Simulation summary

1. amorphous In-Ga-Zn oxide (In:Ga:Zn = 1:1:4), Zn atom (bonded to 4 O; 3.37 Å from the defect) at an O vacancy (charge 0; the missing O was bonded to 3 Zn; nearest metals Zn at 1.6 Å, Zn at 1.7 Å, Zn at 2.1 Å, Zn at 3.0 Å and Zn at 3.0 Å): HSE06 on r2SCAN geometries (remark: such values missed their lab check; a learned potential made the glass) ⁶⁷Zn quadrupole coupling C_Q (eQV_zz/h) -16.7 MHz
2. interstitial oxygen just below the aluminum-terminated (100) surface of NiAl, 1.5 O atoms/nm², lowest-energy site 2.15–4.3 Å below the surface: rev-vdW-DF2 lowest of the three vibrational frequencies of O (host atoms fixed) 362 cm^-1, ν_mid(O) (middle of 3 modes, fixed host) 400 cm^-1, highest of the three O normal-mode frequencies in a rigid host 736 cm^-1
3. hexagonal La2O3, C_O, net spin moment: 2 μB for charge +2, 1 μB for charge +1: DD-r2SCAN + one-dimensional multiphonon theory with HSE06 coupling (remark: one charge is never the lowest (negative U); other routes probably dominate; such values missed their lab check badly, and real capture can be far faster) electron-capture cross section of the +2 charge state at room temperature, direct multiphonon process 1.2e-19 cm²
4. wurtzite AlN, nearest-neighbor Si_Al–V_Al pair, charge 0, spin 1, about C1 symmetry, nucleus: Al with 4 N at 1.87 to 1.89 Å, 1.89 Å from the atom with the most spin: PBEsol on HSE06 geometries e²qQ/h of ²⁷Al 3.25 MHz, Voronoi atomic spin population ρ 0.005 electrons
5. cubic diamond (C), nearest-neighbor Ge_C–V_C pair, charge +1, spin 1/2, about C2h symmetry, nucleus: Ge with 6 C at 2.02 to 2.04 Å, part of the defect, 2.02 Å from the atom with the most spin: HSE06 (remark: the sign means little, as η is near 1) ⁷³Ge quadrupolar coupling constant 16.7 MHz, asymmetry of the EFG tensor 0.97
6. ordered GeSe0.75S0.25 (P-1, #2), Bi_S, ordered alloy: r2SCAN+rVV10 net atomic charge of Bi from Bader analysis, defect charge state +1 0.22 e, net atomic charge of Bi from Bader analysis, defect charge state 0 0.01 e, net atomic charge of Bi from Bader analysis, defect charge state -1 -0.11 e
7. the reaction HCOOH* + Cl* → HCOO* + HCl* on Mo(321) precovered with 7.2 Cl per nm², 1.11 nm² cell: RPBE//rev-vdW-DF2 (remark: not checked against measurements; the layer rearranges into a higher form than its reference, and a lower one may exist) reaction energy E_rxn, non-interacting separate adsorbates 0.62 eV
8. gas-phase oxidative addition of H2O to Co(CH2CHCH2)(CO)2 to form CoH(CH2CHCH2)(OH)(CO)2: ωB97X-D3(BJ) (remark: a species has a lower, rearranged form; the path may end in a higher isomer of the product) interatomic distance of the former O–H bond in the product 3.42 angstrom, MBO of the newly formed Co–O bond in the product 0.78
9. bare tetragonal SrTiO3(001), TiO2-ended, ordered monolayer of the carboxylic acid C13H26O2 (R-COOH → RCOO* + H*, R = dodecyl, H* on a surface anion): rev-vdW-DF2 (remark: this kind of calculation missed its lab check) packing density with the lower energy per molecule (3.3 vs. 4.95) 3.30 molecules/nm²
10. Si dangling bond back-bonded to two Si and one O near the HfO2/Si(001) interface, 0.6 Å into the Si from interface 2, the lower (001) face of Si against HfO2, total charge 0, reaction: Si• + H2O → Si-OH + H: HSE06 (remark: one path at one site in one model; the released atom ends up bonded, not free; an end point may not be fully relaxed; more than one step, with one saddle converged; not checked against measurements) reverse barrier 1.34 eV
11. interstitial O near the a-Al2O3/a-SiO2 interface, on the amorphous Al2O3 side of interface 2 at 0.5 Å, 1 O + 1 Si neighbours in the +1 state and 1 Al + 1 Si in the -2 state: TASK (remark: one site in one model; the defect moves or rebonds away from this site; not converged with the cell's size; the same calculation in HSE06 missed its lab check) spacing of the (q/q−1) and (q+1/q) charge transition levels, U_eff = ε(q/q−1) − ε(q+1/q), at q = 0 1.24 eV
12. CaCuSn (Imm2, #44), r²SCAN meta-GGA geometry, axes labelled b, c, a from longest to shortest: PBEsol ballistic conductance per unit area across the (111) plane 0.347 ×10¹⁵ S/m²
13. Cd adatom on free-standing 1H-WS2 monolayer with a WS_3 vacancy cut from the upper face, one W removed with three of its S neighbours, deposited from above, final relaxed position, 77 atoms in the periodic sheet: r2SCAN+rVV10 top filled electronic level, measured from the vacuum level on the side where the atom sits -5.55 eV, LUMO energy relative to the vacuum level on the atom's side -4.87 eV
14. the aqueous oxidation of the Al-P bond of Al(OH)2(H2O)-PH2 (a cluster model of AlP) by Br2, 3 further explicit waters, etchant at 1 mol/L, multistep oxidation: PBE0-D3(BJ)/SMD//B3LYP-D4 (remark: this method missed its lab check; includes the metal's uptake of water; the metal may hold too few waters) reactant-complex free energy at 25 °C, referenced to the free reactants -3.2 kJ/mol, Gibbs energy of the intermediate relative to the separated reactants (with the bond whole and no new group other than water on the metal after the oxidant has split, 25 °C) -195.4 kJ/mol, relative Gibbs energy of the post-reaction complex (25 °C, separated reactants as zero) -327.9 kJ/mol
15. HfZrO4 (Pc), Ga on Hf's site next to Ga on Hf's site, polar orthorhombic phase, Hf and Zr in alternate (001) planes, charge -1, spin 1/2, about C1 symmetry, nucleus: O with 1 Ga at 1.90 Å, 1 Zr at 2.16 Å and 1 Hf at 2.23 Å, 2.88 Å from the atom with the most spin: DD-PBE0 on HSE06 geometries (remark: this charge is never the stable one) isotropic ¹⁷O hyperfine constant A_iso -4.94 MHz, uniaxial hyperfine constant b of the oxygen-17 nucleus (A∥ = a + 2b) -5.15 MHz, nuclear quadrupole coupling constant of ¹⁷O -4.04 MHz, Voronoi atomic spin population ρ 0.028 electrons
16. gaseous AlCl2(OCH2CF3), name: dichloro(2,2,2-trifluoroethoxo)aluminium: G0W0@ωB97X-D3(BJ)//ωB97X-D3(BJ) (remark: not checked against measurements) ionisation energy of occupied level 14, counted from the highest, degenerate levels grouped 18.5 eV, ionisation energy of occupied level 15, counted from the highest, degenerate levels grouped 20.4 eV, ionisation energy of occupied level 16, counted from the highest, degenerate levels grouped 21.6 eV, ionisation energy of occupied level 17, counted from the highest, degenerate levels grouped 23.4 eV, ionisation energy of occupied level 18, counted from the highest, degenerate levels grouped 24.9 eV, ionisation energy of occupied level 19, counted from the highest, degenerate levels grouped 25.3 eV
17. wurtzite GaN, nearest-neighbor Cd_Ga–V_N pair, lowest formation energy configuration for each q: DD-r2SCAN (remark: not checked against measurements) E(2+/0) - E_VBM 0.77 eV, shift per unit pressure of the (+2/0) defect level measured from the valence band edge, ET − EV -37 meV/GPa, linear pressure coefficient of E_CBM − ε(+2/0) 75 meV/GPa
18. amorphous 4:1:1 indium-gallium-zinc oxide, In atom (bonded to 5 O at 2.01 to 2.19 Å), pristine, quenched model 7: HSE06 on r2SCAN geometries (remark: such values missed their lab check, which had only other elements; a learned potential made the glass) ¹¹⁵In quadrupolar coupling constant C_Q 306 MHz
19. Si3N4(0001) (β phase) covered by NH2 at 6.0 per nm² and NH at 6.0 per nm², etch step (*N)2(*NH)SiF + HF(g) + H2O(g) → (*N)2SiF2···*NH2 + H2O(g) (HF adding across the Si-N back bond (to *NH), with H2O as the proton's relay), cell area 1.50 nm²: ωB97M-V//r2SCAN+rVV10 (remark: r2SCAN+rVV10 missed its lab check on barriers; a lower path may exist) activation barrier relative to the adsorbed state 1.62 eV, ETS − E_separated reactants 0.39 eV, energy barrier of the back reaction from an intermediate 0.98 eV, maximum energy climb along the path through desorption, from any state to a later one 1.62 eV
20. zinc-blende ZnS(110), one H2S per outermost Zn, one in three present as SH + H, etch step *Zn + *SH + HCl(g) → *Zn-Cl + H2S(g) (HCl turning SH into H2S), cell area 1.22 nm²: r2SCAN+rVV10 (remark: not checked against measurements; the product is barely a minimum; the reference surface relaxed to a lower form) reaction energy with products still adsorbed, relative to the separated reactants 0.03 eV
21. Ir (Fm-3m, #225), freestanding 3.11 nm (111) film, 14 layers of atoms, upper face decorated with ordered nitrogen adatoms (7.8 nm⁻²), J ∥ [1-21], T = 300 K: RPBE on rescaled r2SCAN geometries (remark: not checked against measurements) conductance per unit width in the ballistic limit (Fermi energy shifted by -0.2 eV) 59.4 G₀/nm, conductance per unit width in the ballistic limit (Fermi energy shifted by -0.1 eV) 60.9 G₀/nm, conductance per unit width in the ballistic limit (Fermi energy shifted by +0.1 eV) 58.8 G₀/nm, conductance per unit width in the ballistic limit (Fermi energy shifted by +0.2 eV) 58.5 G₀/nm
22. NbBr5/Si-terminated NbSi2(10-12) with an Br precoverage of 6.5 nm⁻², A = 1.53 nm²: r2SCAN+rVV10//rev-vdW-DF2 (remark: the same calculation in rev-vdW-DF2 missed its lab check on clean surfaces; the surface itself rearranges) adsorbate binding energy (negative = attractive) -0.60 eV
23. pre-reaction complex of the gas-phase ligand exchange CoCl2 + SiH2Cl2 → CoHCl + SiHCl3, S = 3/2: PW6B95-D3(BJ)//ωB97X-D3(BJ) (remark: not checked against measurements) 298 K enthalpy referenced to the isolated reactants -39.1 kJ/mol
24. W(NtBu)2(NMe2)2 adsorbed on bare wurtzite ZnO(10-10), coverage 0.54 per nm², intact: r2SCAN+rVV10 (remark: not checked against measurements) electronic adsorption energy ΔE_ads, exothermic negative -3.42 eV